Calculated properties

K2LaBiTe4 (space group P2/m) was studied in r2SCAN, where its mean distance between the potassium site and the 6 closest atoms equals 3.554 Å.
Within r2SCAN, Cs$_{3}$KAuI$_{2}$Cl (space group Pm, monoclinic) is found to have a mean distance between the potassium site and the 6 closest atoms of 3.534 Å.
Within r2SCAN, YK$_{2}$BiSeS$_{3}$ (space group Pm, monoclinic) is found to have a mean distance between the potassium site and the 6 closest atoms of 3.225 Å.
KRbBi2S4 (space group C2) was studied in HSE06, where its mean distance between the potassium site and the 6 closest atoms equals 3.318 Å.
KO$_{2}$F$_{2}$ (space group C2/m, monoclinic) was studied in PBEsol, where its mean distance between the potassium site and the 6 closest atoms equals 2.618 Å.